formula; symmetry; system; functional; result
LiAlSn₃O₈; P6₃mc, No. 186; temperature: 300; HSE; "κ_L along the highest-κ_L direction (BTE, HSE06, 300 K) 14.07 W/mK; average lattice thermal conductivity without isotope scattering at 300 K from the Boltzmann transport equation using HSE06 13.51 W/mK; 4ph share of the total scattering rate of heat-carrying phonons at 300 K (HSE06 phonon BTE) 2.6 %; cutoff MFP giving half of the total lattice thermal conductivity at 300 K by the BTE with the HSE06 hybrid functional 91.3 nm; aa component of the lattice thermal conductivity tensor at 300 K (phonon Boltzmann equation, DFT-HSE06) 14.07 W/mK; lattice thermal conductivity along the b axis at 300 K from the Boltzmann transport equation with HSE06 14.07 W/mK"
Tc₅BeSi₂; I4/mcm, No. 140; -; r²SCAN; net spin moment 0.00 Bohr magnetons per atom